r2SCAN gives an In atom (with a share of the trapped electrons; neighbours O at 2.10, 2.25, 2.26 and 2.30 Å; nearest metal In at 2.74 Å; 1.98 Å from the defect) at an O vacancy holding one H (charge -1; as H on metal; the missing O was bonded to 2 In and 1 Ga; nearest metals In at 1.6 Å, In at 2.0 Å, In at 2.9 Å, In at 3.5 Å and Ga at 3.5 Å) in low-density non-crystalline InGaZnO4 (mass density 5.24 g/cm³) (remark: not checked against measurements; a learned potential made the glass; metals trap two of the electrons, and in HSE06 such forms are almost never as stable as charge +1; without the cell's charged background, about 0.2 eV higher per unit of positive charge; with the core hole its sign may differ) an initial-state In 1s binding-energy shift (relative to its element's mean in the defect-free film) of 0.43 eV and an initial-state In 1s binding-energy shift (relative to the same atom without the defect) of 0.06 eV.